First-principles data

r2SCAN gives the iridium zinc germanide Ir6Zn5Ge (Cmmm, no. 65) a theoretical band-gap energy (incl. SOC) of 0.00 eV.

r2SCAN predicts that the Y-Mg-Ag-Au compound Y3Mg3Ag2Au (P-62m, no. 189) has a Re εr at 633 nm wavelength of -9.5 and an imaginary part of the dielectric constant at a wavelength of 633 nm of 17.

r2SCAN predicts that Ag7SeS2F2 (Imm2, no. 44) has a R at λ = 450 nm of 26 %, a R at λ = 550 nm of 23 %, a R at λ = 633 nm of 20 % and a R at λ = 650 nm of 19 %.

r2SCAN gives the Mg-Pd-Cu compound Mg6Pd10Cu (P-31m, no. 162) a theoretical energy band gap of 0.00 eV.

r2SCAN gives the lanthanum platinum aluminum silicide LaPt2Al4Si (P4/nmm, no. 129) an incompressibility of 121 GPa.

r2SCAN+U predicts that Ba2NiOsO6 (P-3m1) has an unscreened Drude plasma frequency ħω_p of 0.76 eV, a lowest of the three principal unscreened plasma energies of 0.12 eV, a lowest volume plasmon energy Ep of 0.70 eV, a photon-energy span of the clear window above the plasmon of 1.52 eV, an opaque-surface solar absorptance α_sol of 79 % and a visible light transmittance of a 10 nm film of 77 %.

r2SCAN gives the Co-Zn-Al compound Co2ZnAl (Fm-3m, no. 225) a R at λ = 450 nm of 48 %, a R at λ = 550 nm of 53 %, a R at λ = 633 nm of 57 % and a R at λ = 650 nm of 57 %.

r2SCAN gives Zr2NiRhCu2In2 (P-4m2, no. 115) a PDOS(EF) of zirconium 4d orbitals per eV per atom of Zr of 1.13, a PDOS(EF) of nickel 3d orbitals per eV per atom of Ni of 0.50, a PDOS(EF) of rhodium 4d orbitals per eV per atom of Rh of 0.60, a PDOS(EF) of copper 3d orbitals per eV per atom of Cu of 0.24, a PDOS(EF) of indium 5s orbitals per eV per atom of In of 0.019 and a PDOS(EF) of indium 5p orbitals per eV per atom of In of 0.38.

r2SCAN predicts that the Ni-Rh compound Ni3Rh13 (Amm2, no. 38) has a Ni 3d electron count per atom (filled states) of 8.7, an occupied Ni 3d band centre relative to EF of -2.16 eV, a Rh 4d electron count per atom (filled states) of 8.2 and an occupied Rh 4d band centre relative to EF of -3.10 eV.

r2SCAN predicts that ZrZn5 (Cmmm) has a Re εr at 633 nm wavelength of 0.41 and an imaginary part of the dielectric constant at a wavelength of 633 nm of 18.

r2SCAN gives the Ni-Rh-Ga compound NiRh6Ga (C2/m, no. 12) a magnetic moment at the Ni site of 0.92 Bohr magnetons.

r2SCAN predicts that LaRuRhP2 (I-4m2) has an imaginary dielectric function ε2 (interband only) at 0.5 eV of 48, an imaginary dielectric function ε2 (interband only) at 0.75 eV of 24, an imaginary dielectric function ε2 (interband only) at 1 eV of 19, an imaginary dielectric function ε2 (interband only) at 1.25 eV of 17, an imaginary dielectric function ε2 (interband only) at 1.5 eV of 15 and an imaginary dielectric function ε2 (interband only) at 2 eV of 16.

HSE06 predicts that the tin telluride Sn5Te6 (R-3m, no. 166) has a theoretical band-gap energy (incl. SOC) of 0.00 eV.

r2SCAN+U predicts that the lithium strontium tungsten fluoride LiSrWF8 (I-4, no. 82) has an elastic tensor component C16 of -14.1 GPa.

r2SCAN predicts that BaCu6Ge2S8 (Pbcm) has a V/N of 18.8 Å³ per atom.

r2SCAN predicts that the lanthanum zinc gallium germanide La2Zn4GaGe3 (P-4m2, no. 115) has a g(EF) of 0.18 per eV per atom.